low-density a-InGaZnO4 (ρ = 4.75 g/cm³), O atom (neighbours In at 2.12 Å (which has 5 O), In at 2.19 Å (5 O), In at 2.38 Å (5 O)), defect-free, quenched sample 3, 1 eV broadening, energy scale calibrated to ZnO's measured peak
functional: LAK with a full core hole on r²SCAN geometries
remark: not checked against measurements; a learned potential made the glass
peak cross-section of the O K-edge absorption (1st of 2 peaks): 1.11 Mb
peak cross-section of the O K-edge absorption (2nd of 2 peaks): 0.58 Mb